compound, symmetry, system, theory, substitution energy E_sub [eV]
ScBiO4, Cmmm, "point defect Cd(Sc), 1 out of 4", r2SCAN+rVV10, 8.7